DFT results

The (11-2) surface of BaZr2F10 (C2/c) was studied in r2SCAN meta-GGA, where its ionisation energy equals 9.6 eV.
Within r2SCAN meta-GGA, Al4FeGd (#51) is found to have an incompressibility of 92 GPa.